crystal & space group & method & strain ε of the best symmetry-retaining coincidence lattice with ZnO(0001) [%] & minimum matching area on ZnO(0001) within 2% lattice mismatch [Å²] & misfit strain for the best simple symmetry-preserving match to ZnO(0001) [%] & ε_misfit on ZnO(0001) (best simple lattice match) [%] \\
\hline
Pd2TiIn & Fm-3m, #225 & DFT-r2SCAN & 17.5 & 145 & 23.8 & 21.7 \\
AlTi4N3 & P63/mmc & DFT-r2SCAN & 6.0 & 145 & 8.6 & 8.6 \\